Computed values

At the PBE+D4 level, Al2 As3 Ga2 P1 (Cm, #8) (-1% uniaxial strain along [100]) shows an electron band mass of 0.09 m₀.
According to TASK, WSeTe (P63mc) (+2% uniaxial strain along [11-20]) (remark: doubtful) has an electron band mass of 0.47 m₀.